- triclinic LiLa₂TaS₄O₂ (P1): DFT-PBEsol formation energy -2.19 eV per atom
- monoclinic Bi₂InSbTe₆ (Cm): r2SCAN+D3(BJ) hole mass (harmonic mean over directions) 0.364 m_e
- W2NiAl3 (R-3m), -1.5% uniaxial strain along [0001]: OFR2 density of states within about 0.2 eV of the Fermi level 0.400 states/eV per atom, energy relative to the unstrained cell 4.260 meV/atom, uniaxial stress, positive in tension -6.638 GPa
- monoclinic Ga₃Al₂As₃P₂ (Cm), +0.75% shear, axes [001] and [010]: r2SCANh calculated band gap 2.19 eV